Cs5HBr4(001) slab (I4/mmm), 17.6-Å-thick slab by GGA-PBEsol => electron affinity (EA) 1.11 eV
InSbS3 (C2/m), 2D slab, layer number N = 1 by rVV10 => electron affinity (EA) 4.90 eV
Zn3MgTe4, (11-20)-cut slab, thickness ≈ 11 Å, Se substituted for the outermost Te by GGA-PBEsol => electron affinity (EA) 3.42 eV
stannite CdAg2GeSe4(100) slab, 5.9-Å-thick slab by HSE => electron affinity (EA) 4.23 eV
LaSF(11-20) slab (P-6m2), 16.4-Å-thick slab by vdW-DF-cx => electron affinity (EA) 3.40 eV
TiZrS4 (P2/m), 2D slab, 2L by rev-vdW-DF2 => electron affinity (EA) 5.93 eV
Sn2GeSi(001) slab (P2_1/m), d_slab = 20.9 Å, hydrogen termination by optB86b-vdW => electron affinity (EA) 4.33 eV
CuLaCaTe3(010) slab (P2_1/m), 6.4-Å-thick slab by r2SCAN+rVV10 => electron affinity (EA) 3.54 eV
CuPdBiSe3 (P212121), (010) surface, 7.9 Å film by HSE => electron affinity (EA) 4.74 eV
TiZrO4(100) slab (P-42_1m), 4.7-Å-thick slab by DFT-LDA => electron affinity (EA) 4.44 eV
SnPbTe2, (11-20)-cut slab, parent-cubic {110} orientation, thickness of about 9 Å, with replacement of the outermost tellurium by sulfur by N12 => electron affinity (EA) 3.32 eV
ScNa2O6I(11-20) slab (R-3), 8.2-Å-thick slab by HISS => electron affinity (EA) 4.94 eV
HgSe(100) slab (Pmmn), 10.8-Å-thick slab by TASK => electron affinity (EA) 4.50 eV
Bi2Sb2S3Se3, 2D slab by GGA-PBEsol (remark: doubtful: it relaxed to a cell whose proportions differ from the given one's by over 8%) => electron affinity (EA) 4.60 eV
K3LaBr6 (R-3), (11-20) surface, 16.5 Å film by r²SCAN => electron affinity (EA) 2.91 eV
CuCaSb(11-20) slab (P6_3/mmc), 6.6-Å-thick slab by r²SCAN => electron affinity (EA) 3.56 eV
CsGaCl3 (P-1), (010) surface, 13.3 Å film by HSE => electron affinity (EA) 1.50 eV
Cu2ZrS3 (C2/m), (001) surface, 12.8 Å film by r²SCAN => electron affinity (EA) 4.15 eV
Au2SnF8 (P-1), 2D slab, layer number N = 1 by r2SCAN+D3(BJ)-ATM => electron affinity (EA) 7.22 eV
KIO2F2(100) slab (Pca2_1), 8.3-Å-thick slab by r²SCAN => electron affinity (EA) 2.19 eV
Al2GeSe(110) slab (I-42d), 10.1-Å-thick slab by DFT-LDA => electron affinity (EA) 4.64 eV
AlIn4As2Sb3(100) slab (Imm2), 8.9-Å-thick slab by N12-SX => electron affinity (EA) 3.46 eV
Ge2Sb2Se5 (P-3m1), 2D slab, 2L by r²SCAN => electron affinity (EA) 4.56 eV
GaSc4N5(010) slab (Immm), 6.7-Å-thick slab by SCAN+rVV10 => electron affinity (EA) 3.01 eV
Al2Ga2P3As(11-20) slab (P3m1), 7.8-Å-thick slab by r2SCAN+D4 => electron affinity (EA) 3.71 eV
ZrRb2Cl4Br2(101) slab (I4/m), 17.9-Å-thick slab by HSE => electron affinity (EA) 3.00 eV
AlGa3P3As(100) slab (Pmm2), 9.7-Å-thick slab by DFT-LDA => electron affinity (EA) 4.66 eV
NiTiBaAs2, (100)-cut slab, thickness ≈ 12 Å, Hf substituted for the outermost Ti by HSE (remark: doubtful) => electron affinity (EA) 3.45 eV
monoclinic FeAsO4 (P21/c), (001) surface, 11.0 Å film by GGA-PBEsol (remark: not the ground state) => electron affinity (EA) 5.71 eV
TiZrHfS6, 2D slab by r²SCAN => electron affinity (EA) 5.61 eV
BeZnS2 (Cm), (11-20) surface, 3.6 Å film by r²SCAN => electron affinity (EA) 2.49 eV
BaSrSbI (R3m), (11-20) surface, 9.8 Å film by GGA-PBEsol => electron affinity (EA) 2.53 eV